{"formula": "bare NiSi(010), in the setting Pnma, whose b is the shortest axis", "case": "I atom (bonded to H, and to Ni of the surface) of intact adsorbed HI, coverage 0.89 per nm²", "xc": "PBEsol ΔSCF on r²SCAN+rVV10 geometries", "remark": "its lab check passed, but had no case like this; the thin slab distorts; the surface is metastable, as it has a lower form; at best metastable, as a reacted form is lower", "core-level I 3d5/2 binding energy (from the Fermi level, calibrated to one measured line) [eV]": 620.80}
{"formula": "Ge(100)-(2×1), with one OH and one H on each dimer, and every OH on the same side of the row", "case": "I atom (bonded to Ge of the surface) of reacted SiH2I2 (split into H3IO2Si (with H2O2 from the slab, with no bond to the surface), H (on Ge) and I (on Ge)), coverage 0.78 per nm²", "xc": "r²SCAN ΔSCF on r²SCAN+rVV10 geometries", "remark": "its lab check passed, but had no case like this; other products may be lower", "core-level I 3d5/2 binding energy (from the vacuum level of the adsorbate-free surface, calibrated to one measured line) [eV]": 624.37}
{"formula": "pristine (-111) facet of m-ZrO2", "case": "I atom (bonded to Hf) of intact adsorbed HfI4, adsorbed at an areal density of 0.75/nm²", "xc": "PBEsol ΔSCF on r²SCAN+rVV10 geometries", "remark": "its lab check passed, but had no case like this", "core-level I 3d5/2 binding energy (from the vacuum level of the adsorbate-free surface, calibrated to one measured line) [eV]": 623.99}
{"formula": "hydroxylated anatase TiO2(001), with 4.7 terminal OH per nm²", "case": "I atom (bonded to Ti of the surface) of reacted SiH2I2 (split into H2ISi (on O) and I (on Ti)), coverage 0.78 per nm²", "xc": "PBEsol ΔSCF on r²SCAN+rVV10 geometries", "remark": "its lab check passed, but had no case like this; the real surface's full reconstruction is left out; other products may be lower", "core-level I 3d5/2 binding energy (from the vacuum level of the adsorbate-free surface, calibrated to one measured line) [eV]": 624.19}
{"formula": "Co(0001) (clean surface)", "case": "I atom (bonded to 3 Co of the surface; one of 4 alike) of reacted SiI4 (split into Si (on Co) and 4 × I (on Co)), adsorbed at an areal density of 1.19/nm²", "xc": "r²SCAN ΔSCF on r²SCAN+rVV10 geometries", "remark": "its lab check passed, but had no case like this; other products may be lower", "core-level I 3d5/2 binding energy (from the Fermi level, calibrated to one measured line) [eV]": 619.48}
{"formula": "pristine TiN(100)", "case": "I atom (in H2ISi; bonded to Si, and to Ti of the surface) of the adsorbed product of the step SiH2I2 → SiH2I* + I*, adsorbed at an areal density of 0.86/nm²", "xc": "RPBE ΔSCF on r²SCAN+rVV10 geometries", "remark": "its lab check passed, but had no case like this; the program warned about the relaxation's electronic state; the product may have lower forms", "core-level I 3d5/2 binding energy (from the Fermi level, calibrated to one measured line) [eV]": 620.22}
{"formula": "SiO2(101) (α-cristobalite, single SiOH: 4.9 nm⁻²)", "case": "I atom (bonded to Ga; accepting an H bond from O; one of 3 alike) of intact adsorbed GaI3, adsorbed at an areal density of 0.61/nm²", "xc": "HSE06 ΔSCF on r²SCAN+rVV10 geometries", "remark": "its lab check passed, but had no case like this", "core-level I 3d5/2 binding energy (from the vacuum level of the adsorbate-free surface, calibrated to one measured line) [eV]": 625.60}
{"formula": "fluorine-passivated Si(100)-2×1 surface with a single F on every dimer atom", "case": "I atom (in H2ISi; bonded to Si) of reacted SiH2I2 (split into FH2ISi (with F from the slab, with no bond to the surface) and I (on Si)), adsorbed at an areal density of 0.85/nm²", "xc": "HSE06 ΔSCF on r²SCAN+rVV10 geometries", "remark": "its lab check passed, but had no case like this; other products may be lower", "core-level I 3d5/2 binding energy (from the vacuum level of the adsorbate-free surface, calibrated to one measured line) [eV]": 626.04}
{"formula": "clean Si-Co-Si trilayer-terminated CoSi2(111)", "case": "I atom (in I2Si; bonded to Si, and to Co of the surface) of reacted SiI4 (split into I2Si (on Co and Si) and 2 × I (on Co and Si)), adsorbed at an areal density of 0.91/nm²", "xc": "RPBE ΔSCF on r²SCAN+rVV10 geometries", "remark": "its lab check passed, but had no case like this; other products may be lower", "core-level I 3d5/2 binding energy (from the Fermi level, calibrated to one measured line) [eV]": 620.05}